Task: estimate the TASK result for the (010) facet of YIrSi [Pnma, orthorhombic] (8.4 Å thick).
Answer: electron work function 3.21 eV

Q: What does GGA-PBEsol give for the (010) surface of Ba3Pd2Cu2 [C2/m] (6.6 Å film)?
A: The electron work function is 2.83 eV.

Task: estimate the r2SCAN+D3(BJ) result for the (100) surface of YGeS [P4/nmm] (11.2 Å film).
Answer: electron work function 4.29 eV

Q: What does r2SCAN+rVV10 give for the (100) facet of Fe2Al [I4/mmm, tetragonal] (7.2 Å thick)?
A: The electron work function is 3.90 eV.

Task: estimate the GGA-PBEsol result for a (0001) thin film of V (~11 Å thick, outermost V replaced by Nb).
Answer: electron work function 3.44 eV

Task: estimate the HSE03 result for the (0001) facet of CaMg3Cu3 [P6_3/m, hexagonal] (4.2 Å thick).
Answer: electron work function 2.82 eV

Task: estimate the r2SCAN+D4+SOC result for the (10-10) facet of Au7Ag2 [P-31m, trigonal] (8.6 Å thick).
Answer: electron work function 4.69 eV

Q: What does HSE06 give for the (001) facet of IrCo [I4_1/amd, tetragonal] (5.6 Å thick) (remark: doubtful)?
A: The electron work function is 4.97 eV.

Task: estimate the r²SCAN result for the (0001) facet of MgGa2 [P6_3/mmc, hexagonal] (13.6 Å thick).
Answer: electron work function 4.66 eV

Q: What does GGA-PBEsol give for the (100) facet of SrPdAgSi2 [I-4m2, tetragonal] (8.7 Å thick)?
A: The electron work function is 3.87 eV.

Q: What does HSE06 give for the (100) facet of SrPd2InSn [P4/nmm, tetragonal] (4.7 Å thick)?
A: The electron work function is 3.10 eV.

Task: estimate the GGA-PBEsol result for the (11-20) surface of BaHfAu2Ga2 [P-6m2] (4.4 Å film).
Answer: electron work function 3.59 eV

Q: What does PBEsol+D3 give for the (001) facet of HgSe [Pmmn, orthorhombic] (19.2 Å thick)?
A: The electron work function is 4.53 eV.

Task: estimate the HISS result for the (110) facet of TaMoNiAl [F-43m, cubic] (4.3 Å thick).
Answer: electron work function 4.44 eV

Task: estimate the GGA-PBEsol result for the (110) facet of Y4PtIn3 [P4/mmm, tetragonal] (5.0 Å thick).
Answer: electron work function 3.35 eV

Q: What does GGA-PBEsol give for the (11-20) facet of Pt2CuZn [R-3m, rhombohedral] (6.9 Å thick)?
A: The electron work function is 4.77 eV.

Task: estimate the BEEF-vdW result for the (110) facet of Ti3Mo2Pt [P4/mmm, tetragonal] (4.4 Å thick).
Answer: electron work function 4.53 eV

Q: What does SOGGA give for the (110) surface of RhPt2Ni2Al5 [P4/mmm] (6.2 Å film) (remark: doubtful: the k-mesh, or the interpolation on it, may be too coarse)?
A: The electron work function is 4.85 eV.

Task: estimate the SG4 result for the (10-11) facet of Ir [R-3m, rhombohedral] (11.7 Å thick).
Answer: electron work function 5.41 eV
Experiment gives Ir (Fm-3m) a work function of 5.6 eV.

Q: What does r2SCAN+rVV10 give for the (110) facet of ordered W0.5Mo0.5Al [P4mm, tetragonal] (11.4 Å thick)?
A: The electron work function is 4.68 eV.

Task: estimate the GGA-PBEsol result for the (100) facet of SrIrSi [P4/nmm, tetragonal] (10.2 Å thick).
Answer: electron work function 3.17 eV

Q: What does GGA-PBEsol give for the (110) facet of WIr2Al [P4/mmm, tetragonal] (4.0 Å thick)?
A: The electron work function is 4.92 eV.

Q: What does r²SCAN give for the (100) facet of ZrCoSi [Pnma, orthorhombic] (16.0 Å thick)?
A: The electron work function is 4.78 eV.

Q: What does MS0 give for the (010) facet of Ag2AsSe3 [Imm2, orthorhombic] (12.0 Å thick) (remark: doubtful)?
A: The electron work function is 5.32 eV.

Q: What does vdW-DF-cx give for a (101) thin film of Ti3Mo2Zn (~9 Å thick ({310} of the parent cubic lattice), outermost Ti replaced by Zr)?
A: The electron work function is 2.84 eV.

Task: estimate the MVS result for the (0001) facet of CuZnAs [P-3m1, trigonal] (21.6 Å thick).
Answer: electron work function 5.50 eV

Task: estimate the r2SCAN+SOC result for the (110) facet of IrRhZnGa [F-43m, cubic] (4.2 Å thick).
Answer: electron work function 4.86 eV

Q: What does rev-vdW-DF2 give for a neutral sulfur vacancy (site 2 of 4) in a sheet of ordered Hf0.6Ti0.4S0.8Se1.2 (30-site supercell)?
A: The electron work function is 5.15 eV.

Task: estimate the vdW-DF3-opt2 result for the (100) facet of La5FeAg2 [Pbam, orthorhombic] (9.1 Å thick).
Answer: electron work function 3.04 eV

Q: What does r2SCAN+SOC give for the (100) surface of TiVW [P4/nmm] (9.3 Å film)?
A: The electron work function is 3.82 eV.

Q: What does r²SCAN give for a (100) thin film of Y2HfGa2 (film thickness ~14 Å, plane indexed on the ordered lattice, In replacing the outermost Ga atoms)?
A: The electron work function is 3.59 eV.

Task: estimate the vdW-DF-cx result for the (010) facet of La3Pd2Sn4 [C2/m, monoclinic] (9.4 Å thick).
Answer: electron work function 3.34 eV